Calculated properties

## LiYbGaF₆ [P3̄1c]
r2SCAN results
mean Bader basin volume (Li): 2.9 Å³
mean Bader basin volume (Yb): 15.4 Å³
mean Bader basin volume (Ga): 6.5 Å³
mean Bader basin volume (F): 14.5 Å³

## NbPdSi [P2₁/m]
r2SCAN results
mean Bader basin volume (Nb): 14.4 Å³
mean Bader basin volume (Pd): 17.0 Å³
mean Bader basin volume (Si): 14.0 Å³

## Pd₉Cu₂Bi [P4/mmm]
r2SCAN results
mean Bader basin volume (Pd): 15.7 Å³
mean Bader basin volume (Cu): 11.4 Å³
mean Bader basin volume (Bi): 18.0 Å³

## Ca₅MgZn₆ [Immm]
r2SCAN results
mean Bader basin volume (Ca): 15.2 Å³
mean Bader basin volume (Mg): 8.1 Å³
mean Bader basin volume (Zn): 32.1 Å³

## Pd₆Au₅In [Cmmm]
r2SCAN results
mean Bader basin volume (Pd): 15.5 Å³
mean Bader basin volume (Au): 17.7 Å³
mean Bader basin volume (In): 14.4 Å³

## RbNaTeF₆ [P312]
r2SCAN results
mean Bader basin volume (Rb): 28.0 Å³
mean Bader basin volume (Na): 8.3 Å³
mean Bader basin volume (Te): 13.5 Å³
mean Bader basin volume (F): 18.6 Å³

## Sr₄GeAs₄ [P4̄3n]
r2SCAN+rVV10 results
mean Bader basin volume (Sr): 20.5 Å³
mean Bader basin volume (Ge): 17.0 Å³
mean Bader basin volume (As): 40.5 Å³

## YbGa₅ [I4/mmm]
r2SCAN results
mean Bader basin volume (Yb): 17.6 Å³
mean Bader basin volume (Ga): 19.7 Å³

## MgZrTi2N [P4/mmm]
r2SCAN results
mean Bader basin volume (Mg): 6.3 Å³
mean Bader basin volume (Zr): 23.1 Å³
mean Bader basin volume (Ti): 18.1 Å³
mean Bader basin volume (N): 13.9 Å³

## LuNi2SiH [Cmcm]
r2SCAN results
mean Bader basin volume (Lu): 13.8 Å³
mean Bader basin volume (Ni): 13.4 Å³
mean Bader basin volume (Si): 13.8 Å³
mean Bader basin volume (H): 5.3 Å³

## NaAl(SO₄)₂ [C2/m]
r2SCAN results
mean Bader basin volume (Na): 9.1 Å³
mean Bader basin volume (Al): 3.2 Å³
mean Bader basin volume (S): 3.4 Å³
mean Bader basin volume (O): 14.9 Å³

## CaY₂F₈ [Fmm2]
r2SCAN results
mean Bader basin volume (Ca): 12.4 Å³
mean Bader basin volume (Y): 11.8 Å³
mean Bader basin volume (F): 15.5 Å³

## CsK2TaTe4 [I-42m]
r2SCAN+rVV10 results
mean Bader basin volume (Cs): 39.2 Å³
mean Bader basin volume (K): 24.2 Å³
mean Bader basin volume (Ta): 18.9 Å³
mean Bader basin volume (Te): 55.0 Å³

## HfIrAl [Pnma]
r2SCAN results
mean Bader basin volume (Hf): 13.5 Å³
mean Bader basin volume (Ir): 30.9 Å³
mean Bader basin volume (Al): 6.6 Å³

## Sr₂TiIrO₆ [Fm3̄m]
r2SCAN results
mean Bader basin volume (Sr): 15.6 Å³
mean Bader basin volume (Ti): 6.7 Å³
mean Bader basin volume (Ir): 11.4 Å³
mean Bader basin volume (O): 11.9 Å³

## Ca₂Pd₂GaAl [Ibam]
r2SCAN results
mean Bader basin volume (Ca): 15.5 Å³
mean Bader basin volume (Pd): 35.1 Å³
mean Bader basin volume (Ga): 17.2 Å³
mean Bader basin volume (Al): 9.8 Å³

## CaMn₂B₆ [Immm]
r2SCAN results
mean Bader basin volume (Ca): 11.7 Å³
mean Bader basin volume (Mn): 9.1 Å³
mean Bader basin volume (B): 8.8 Å³

## Li₃Pa₃USe₈ [R3̄m]
r2SCAN results
mean Bader basin volume (Li): 4.1 Å³
mean Bader basin volume (Pa): 22.2 Å³
mean Bader basin volume (U): 21.5 Å³
mean Bader basin volume (Se): 35.3 Å³

## SrNiReO₆ [C2]
r2SCAN+U results
mean Bader basin volume (Sr): 17.6 Å³
mean Bader basin volume (Ni): 7.6 Å³
mean Bader basin volume (Re): 8.7 Å³
mean Bader basin volume (O): 14.3 Å³

## MgNiPdZn [F4̄3m]
r2SCAN results
mean Bader basin volume (Mg): 5.1 Å³
mean Bader basin volume (Ni): 15.8 Å³
mean Bader basin volume (Pd): 20.7 Å³
mean Bader basin volume (Zn): 12.9 Å³

## La₃Rh₈Pd [R3̄m]
r2SCAN results
mean Bader basin volume (La): 20.0 Å³
mean Bader basin volume (Rh): 17.5 Å³
mean Bader basin volume (Pd): 18.8 Å³

## CePt2GaSi [P4/nmm]
r2SCAN results
mean Bader basin volume (Ce): 19.6 Å³
mean Bader basin volume (Pt): 23.4 Å³
mean Bader basin volume (Ga): 14.2 Å³
mean Bader basin volume (Si): 11.5 Å³

## Sr₈Ge₃N₄ [Cc]
r2SCAN+rVV10 results
mean Bader basin volume (Sr): 21.8 Å³
mean Bader basin volume (Ge): 41.9 Å³
mean Bader basin volume (N): 19.7 Å³

## ZrNiRhIn [F4̄3m]
r2SCAN results
mean Bader basin volume (Zr): 13.3 Å³
mean Bader basin volume (Ni): 15.0 Å³
mean Bader basin volume (Rh): 20.1 Å³
mean Bader basin volume (In): 16.9 Å³

## In₂CrF₈ [C2/m]
r2SCAN+U results
mean Bader basin volume (In): 10.9 Å³
mean Bader basin volume (Cr): 10.9 Å³
mean Bader basin volume (F): 14.3 Å³

## Ba2Ir3SbO12 [C2]
r2SCAN results
mean Bader basin volume (Ba): 27.6 Å³
mean Bader basin volume (Ir): 11.3 Å³
mean Bader basin volume (Sb): 9.2 Å³
mean Bader basin volume (O): 13.1 Å³

## ErAs [Fm3̄m]
r2SCAN results
mean Bader basin volume (Er): 15.9 Å³
mean Bader basin volume (As): 31.6 Å³

## Mg₂PtBi [P4/mmm]
r2SCAN results
mean Bader basin volume (Mg): 6.5 Å³
mean Bader basin volume (Pt): 33.5 Å³
mean Bader basin volume (Bi): 37.5 Å³

## CaIrPtGa₂ [P4/nmm]
r2SCAN results
mean Bader basin volume (Ca): 13.5 Å³
mean Bader basin volume (Ir): 22.9 Å³
mean Bader basin volume (Pt): 27.8 Å³
mean Bader basin volume (Ga): 14.2 Å³

## TlPbAcBr₆ [P4₂nm]
r2SCAN+rVV10 results
mean Bader basin volume (Tl): 32.4 Å³
mean Bader basin volume (Pb): 25.6 Å³
mean Bader basin volume (Ac): 26.0 Å³
mean Bader basin volume (Br): 44.0 Å³

## Cs₂KTlF₆ [C2/m]
r2SCAN results
mean Bader basin volume (Cs): 36.3 Å³
mean Bader basin volume (K): 18.0 Å³
mean Bader basin volume (Tl): 14.7 Å³
mean Bader basin volume (F): 17.0 Å³

## BiF3 [Pnma]
r2SCAN results
mean Bader basin volume (Bi): 15.7 Å³
mean Bader basin volume (F): 12.4 Å³